First-principles data

Ga6AuRu5(001) slab (space group Immm, No. 71), 19.1 Å slab by TM => vacuum work function 4.82 eV
CrAs2 (space group Cmc21), (010) surface, 17.0 Å film by MS-B86bl => vacuum work function 4.80 eV
WTa2, (001) film, roughly 10 Å in thickness, outermost Ta sites occupied by V by r2SCAN (remark: doubtful) => vacuum work function 3.52 eV
iridium monoboride (IrB) (space group Cmcm, No. 63), (100) facet, 6.0 Å slab by r2SCAN => vacuum work function 5.00 eV